First-principles data

Within rigid-ion Morse (force field), trigonal BaSr2Sn3O9 in P-3m1, trigonal is found to have a Hill shear modulus of 92.13 GPa, an E_Hill of 230.6 GPa, a c11 of 277.9 GPa, a c12 of 92.96 GPa, a c13 of 93.46 GPa and a c33 of 275.7 GPa.